Computed values

Compound; Space group; Functional; Remark; Formation energy [eV/atom]
GdCuMnGe₂; I-4m2, #119; HSE06; -; -0.5
Ge₄I₃Br₅; Cm, #8; LDA; -; -0.8
HfNi₂Si₂; I4/mmm, #139; TPSS; doubtful: it includes the strain energy of another functional's geometry; -0.8
CdHgZn₄S₆; P3m1, #156; PBEsol; -; -0.7
TaHfMoRh; P4mm, #99; PET-OMat-S (machine-learned potential); -; -0.5
MgZnSeS; Pna2₁, #33; PET-OMat-S+D3(BJ) (machine-learned potential); -; -1.1
TaNb₂CN₂; Amm2, #38; PBEsol; -; -1.0
Ti3Rh5; P4/mmm; r²SCAN; -; -0.7
BaGaPO; P3m1, #156; r²SCAN; -; -1.7
VNbC₂; R-3m, #166; PET-OMat-S (machine-learned potential); -; -0.5
Sr₃In₂O₅Se; P4/mmm, #123; HSE06; -; -2.1
ReCu₄In; F-43m, #216; HSE06; -; 0.4
Ti₄V₄C₃N; I4mm, #107; BEEF-vdW; -; -0.7
GaAlInBP₄; Pm, #6; WC; doubtful: it includes the strain energy of another functional's geometry; -0.2
Pd2Ag2Al; I4/mmm; r²SCAN+D3(BJ); -; -0.5
ZrAgGa2; P4/mmm; PBEsol; -; -0.5
Nb₄VRu; P4/mmm, #123; HSE06; doubtful: it includes the strain energy of another functional's geometry; -0.2
GaAl₆As₅Bi₂; R3m, #160; r²SCAN; -; -0.4
CaIn₂Se₄; I422, #97; r²SCAN+D3(BJ)-ATM; -; -1.1
NaLi₃Sr₂O₄; Cm, #8; r²SCAN; -; -2.2
Ag₂Ga₂Se₃Te; C2, #5; PET-OMat-S (machine-learned potential); -; -0.4
La₄GeP; P4/mmm, #123; HSE06; doubtful: it includes the strain energy of another functional's geometry; -0.9
CdMgAsO₄F; C2/c, #15; SevenNet-l3i5 (machine-learned potential); -; -1.9
HfTaSe₂Te₂; P-3m1, #164; SCAN+rVV10; -; -0.9
Zr₂Ta₂SiGe; Imma, #74; PBEsol; -; -0.7
SrPtAl₂; R3m, #160; r²SCAN; -; -0.8
HfIrCu; Cmcm, #63; r²SCAN+D3(BJ)-ATM; -; -0.7
YPtAs; P-6m2; MACE-MPA-0 (machine-learned potential); -; -1.2
AlPt₂In; Pmm2, #25; PET-OMat-S (machine-learned potential); -; -0.6
PbMgSnTe3; Imm2; LDA; -; -0.5
In₂AlNP₂; I-4m2, #119; PBEsol; -; -0.2
NiRu; P4/mmm, #123; PBEsol; -; 0.2